* diamond cubic Si, cadmium substitutional (Cd_Si), charge 0, spin 1, about C3v symmetry, nucleus: Si with 3 Si at 2.31 to 2.34 Å and 1 Cd at 2.57 Å, with the most spin, mean of 3 alike: HSE06 (remark: the ground state is unsure; the isotropic part lacks core polarization) ²⁹Si isotropic hyperfine coupling constant -37.8 MHz, anisotropic HF interaction constant b for ²⁹Si (defined by A∥ = a + 2b) -17.6 MHz